We ran r2SCAN, with independent particles on tetradymite-type Hf2PTe2 (space group R-3m) and found that its Im(ñ) of the film at 365 nm is 2.10 and its film n at 365 nm is 3.37.